{"formula": "tetragonal LiAl2VN4(110)", "sg": "I-42m", "case": "another cut of the same face", "xc": "DFT-r2SCAN", "surface formation energy [J/m²]": 2.19}